Al4GaIn3La2 in Amm2, #38 / HSE06 / enthalpy of formation -0.37 eV/atom
NaSr2O6I in R-3 / r2SCAN+D4 / static dielectric constant ε0 12.0
BiP2RbZn4 in R-3m, #166 / HSE06 / theoretical E_gap 0.00 eV
Cd7S3SeTe3 in R3m, #160 / PBEsol / mean atomic volume 29.0 Å3/atom
C6NbTa4Ti in C2/m, #12 / r2SCAN / volumetric mass density 11.80 g/cc / mean nearest-neighbor separation 2.208 Å / lattice parameter along the a axis 5.443 Å / length of lattice vector b 9.434 Å / unit-cell parameter c 5.442 Å / ∠(a, c) of the conventional cell 109.4 degrees
InPdTiZr in P4mm, #99 / mBEEF / electronic density of states near the Fermi level (within about 0.2 eV) 0.921 states/eV per atom
GeS4Tl2Zn in I-42m, #121, fixed Tl2CdGeS4 cell / PBEsol (remark: doubtful) / mean clamped-ion dielectric constant 8.069 / static refractive index n(0) averaged over directions 2.841
AlBa2BiO6 in Fm-3m, #225 / vdW-DF2 / lowest Γ-point phonon frequency excluding acoustic modes (imaginary reported as negative) 14.01 cm-1